With DFT-PBEsol, we obtain for a (11-20) slab of niobium cobalt germanide NbCoGe (space group P63mc) (t_film = 4.0 Å) a work function Φ of 4.6 eV.
With hybrid DFT (HSE06), we obtain for a (010) slab of La3Ir3Ga2 intermetallic (space group Cmcm) (t_film = 11.8 Å) a work function Φ of 2.9 eV.
Calculations on a (100) slab of tungsten phosphide WP2 (space group Cmc21) (t_film = 9.5 Å) with DFT-PBEsol yield a work function Φ of 4.8 eV.
With DFT-PBEsol, we obtain for a (101) slab of barium scandium arsenide BaScAs (space group P4/nmm) (t_film = 15.9 Å) a work function Φ of 2.3 eV.
Calculations on a (101) slab of MgY3Ir2 intermetallic (space group P4/mmm) (t_film = 9.9 Å) with r2SCAN+rVV10 yield a work function Φ of 3.6 eV.
With HSEsol, we obtain for the (001) surface of Ag3TeS3 (space group P21/m) (8.1 Å film) a work function Φ of 5.3 eV.
With DFT-PBEsol, we obtain for a (001) slab of manganese gallium germanide MnGaGe (space group I4/mmm) (t_film = 11.5 Å) a work function Φ of 4.8 eV.
With DFT (r2SCAN), we obtain for the (101) surface of Zr5AlPb2 (space group I4/mcm) (12.3 Å film) a work function Φ of 3.6 eV.
Calculations on a (100) slab of ScPtCu intermetallic (space group I4mm) (t_film = 8.4 Å) with HSEsol yield a work function Φ of 3.9 eV.
Calculations on the (001) surface of Ti5Ru6As (space group Immm) (6.4 Å film) with DFT (r2SCAN) yield a work function Φ of 4.7 eV.
Calculations on a (100) slab of NiAuSn2 intermetallic (space group Pmmn) (t_film = 5.8 Å) with hybrid DFT (HSE06) yield a work function Φ of 4.4 eV.
With MVS, we obtain for a (001) slab of IrAg2Zn8 intermetallic (space group Immm) (t_film = 17.0 Å) a work function Φ of 4.0 eV.